Calculated properties

amorphous HfO2 with 6.7 OH per nm², HfCl4 adsorbed on a full inhibitor layer of butyltrihydroxysilane (bound by Si(nBu)(OH)3 + OH* → SiC4H11O3* + H2O; 4.2 per nm²), 1.19 nm² cell / transition-state theory on HSE06-D3(BJ)//r²SCAN+rVV10 (remark: not checked against measurements; one patch of a glass that a learned potential made; the reference layer relaxed to a lower form; with estimated vibrations) / molecular desorption activation energy from the local Arrhenius slope at 250 °C: 0.53 eV / log10 of the molecular desorption rate constant in s⁻¹ at 150 °C: 10.1 / log10 of the molecular desorption rate constant in s⁻¹ at 250 °C: 11.4 / log10 of the molecular desorption rate constant in s⁻¹ at 350 °C: 12.2
clean TiN (100) facet, tricarbonyl(trimethylenemethane)ruthenium adsorbed on a full inhibitor layer of pentanenitrile (bound by BuCN → C5H8N* + ½ H2; 2.8 per nm²), in-plane cell area 1.78 nm² / transition-state theory on optB88-vdW//r²SCAN+rVV10 (remark: not checked against measurements; its electronic state is in doubt; with estimated vibrations) / molecular desorption activation energy from the local Arrhenius slope at 250 °C: 1.01 eV / log10 of the molecular desorption rate constant in s⁻¹ at 150 °C: 7.2 / log10 of the molecular desorption rate constant in s⁻¹ at 250 °C: 9.6 / log10 of the molecular desorption rate constant in s⁻¹ at 350 °C: 11.1
bare ruthenium(0001), RuO4 adsorbed on a full inhibitor layer of benzenethiol (bound by PhSH → C6H5S* + ½ H2; 1.9 per nm²), in-plane cell area 1.57 nm² / transition-state theory on rev-vdW-DF2//r²SCAN+rVV10 (remark: not checked against measurements; with estimated vibrations) / molecular desorption activation energy from the local Arrhenius slope at 250 °C: 1.67 eV / log10 of the molecular desorption rate constant in s⁻¹ at 150 °C: -2.2 / log10 of the molecular desorption rate constant in s⁻¹ at 250 °C: 1.6 / log10 of the molecular desorption rate constant in s⁻¹ at 350 °C: 4.2
amorphous SiO2 with 4.1 OH per nm², bis(hexafluoroacetylacetonato)copper adsorbed on a full inhibitor layer of (dimethylamino)trimethylsilane (bound by SiMe3(NMe2) + H* → SiC3H9* + C2H7N; 2.8 per nm²), 1.45 nm² cell / transition-state theory on HSE06-D3(BJ)//r²SCAN+rVV10 (remark: not checked against measurements; crowded by its periodic images; one patch of a glass that a learned potential made; the slab has a lower form; with estimated vibrations) / molecular desorption activation energy from the local Arrhenius slope at 250 °C: 0.63 eV / log10 of the molecular desorption rate constant in s⁻¹ at 150 °C: 10.9 / log10 of the molecular desorption rate constant in s⁻¹ at 250 °C: 12.4
a-Si3N4 with an areal density of 4.3 per nm² for NH2 and 4.3 per nm² for NH, triisobutylaluminium adsorbed, in-plane cell area 2.33 nm² / transition-state theory on rev-vdW-DF2//r²SCAN+rVV10 (remark: not checked against measurements; one patch of a glass that a learned potential made; the slab has a lower form) / molecular desorption activation energy from the local Arrhenius slope at 250 °C: 1.68 eV / log10 of the molecular desorption rate constant in s⁻¹ at 150 °C: 0.0 / log10 of the molecular desorption rate constant in s⁻¹ at 250 °C: 3.8 / log10 of the molecular desorption rate constant in s⁻¹ at 350 °C: 6.4 / log10 of the molecular desorption rate constant in s⁻¹ at 450 °C: 8.2
bare tungsten(110), HfCl4 adsorbed on a full inhibitor layer of benzenethiol (bound by PhSH → C6H5S* + ½ H2; 2.0 per nm²), in-plane cell area 1.48 nm² / transition-state theory on optB88-vdW//r²SCAN+rVV10 (remark: not checked against measurements; with estimated vibrations) / molecular desorption activation energy from the local Arrhenius slope at 250 °C: 0.72 eV / log10 of the molecular desorption rate constant in s⁻¹ at 150 °C: 9.8 / log10 of the molecular desorption rate constant in s⁻¹ at 250 °C: 11.4 / log10 of the molecular desorption rate constant in s⁻¹ at 350 °C: 12.5
bare Cu(110), tricarbonyl(trimethylenemethane)ruthenium adsorbed, 1.08 nm² cell / transition-state theory on rev-vdW-DF2//r²SCAN+rVV10 (remark: this method missed its lab check on desorption; the adsorbed molecule has a nearly broken bond) / molecular desorption activation energy from the local Arrhenius slope at 250 °C: 2.09 eV / log10 of the molecular desorption rate constant in s⁻¹ at 150 °C: -6.3 / log10 of the molecular desorption rate constant in s⁻¹ at 250 °C: -1.5 / log10 of the molecular desorption rate constant in s⁻¹ at 350 °C: 1.7 / log10 of the molecular desorption rate constant in s⁻¹ at 450 °C: 4.0